[DFT (r2SCAN)] an O vacancy with added H near the interface of amorphous ZrO2 on amorphous Al2O3, 1.9 Å into the amorphous Al2O3 from interface 1 (remark: one site in one model; shallow levels aren't counted; the passivant doesn't stay bonded at the defect; includes a wider rearrangement of the stack): stable charge state at the VBM of amorphous ZrO2 = 3 e, stable charge state at the CBM of amorphous ZrO2 = 1 e